DFT results

DFT-r2SCAN run on NdCu2Ge2 in I4/mmm, (116) surface finished: work function = 3.87 eV
DFT-PBEsol run on (011) orthorhombic Sr2Ga surface in #62 finished: work function = 2.45 eV
DFT-r2SCAN run on (100) orthorhombic Pd3Te2 surface in #63 finished: work function = 4.71 eV
DFT-r2SCAN run on (100) monoclinic Fe13Ge2 surface in #12 finished: work function = 4.06 eV